[HSE06] Au₂Sn₂Sb in Cmc2₁, (010) facet, film thickness 18.8 Å: calculated VBM–CBM gap = 0.0 eV
[r²SCAN+rVV10] ZrS₃ in P2₁/m, Mn_{S} defect (site 1 of 3), site fraction 1/24 (remark: doubtful): energy of substitution = 0.6 eV
[r²SCAN] AgAlSTe in I2₁2₁2₁, Br_{Te} defect, site fraction 1/8: lattice constant a = 5.974 angstrom, unit-cell parameter b = 6.322 angstrom, c lattice constant = 10.88 angstrom, mean distance between the dopant and its 4 nearest neighbours = 3.099 angstrom, relative variation of the volume per atom = 0.378 %
[PBEsol] CaSn₂S₃ in I4/mmm (remark: without LO-TO splitting): ω_max(Γ) = 218 cm^-1
[rVV10] InGaAs₂ in Pmm2, Bi_{As} defect (next to 3 Ga and 1 In), site fraction 1/12 (remark: doubtful: it includes the strain energy of another functional's geometry): energy of substitution = 0.8 eV
[BEEF-vdW] Ca2MgAu3Al4 in C222, Sn substituting for Al (site 3 of 3), 1 in 12 (remark: doubtful: it includes the strain energy of another functional's geometry): energy of substitution = -0.1 eV
[PBEsol] IrCoGe₄ in P4/mmm, Pt_{Ir} defect, site fraction 1/4: energy of substitution = -0.5 eV
[r²SCAN] AuCu3 in P63/mmc, neutral Au vacancy, 24-atom cell, Au-rich (remark: doubtful): formation energy E_f = 1.6 eV